Calculated properties

1. 4H-SiC, substitutional In on the Si site (InSi), 4H polytype, charge 0, spin 1/2, on the hexagonal site of Si, about C1 symmetry, nucleus: C with 3 Si at 1.85 to 1.86 Å and 1 In at 2.18 Å, with the most spin: HSE06 principal ¹³C hyperfine value (smallest in size) -2.20 MHz, principal ¹³C hyperfine value (middle in size) -2.41 MHz, principal ¹³C hyperfine value (largest in size) 88.9 MHz, core-polarization part of the isotropic ¹³C hyperfine coupling -35.4 MHz